Na₂H₂P₂O₇·6H₂O (space group C2/c, #15) | r²SCAN+rVV10 | me* (12° from a*): 0.54 m0 | me* perpendicular to that axis: 0.52 m0
Pd(SeO3)2 (space group P21/c) | r2SCAN | ratio of bulk modulus to shear modulus: 1.65 | longitudinal sound velocity: 3.94 km/s | vt: 2.28 km/s | Debye velocity: 2.53 km/s | Debye temperature TD: 309 K | glass limit of κ_lat: 0.80 W/mK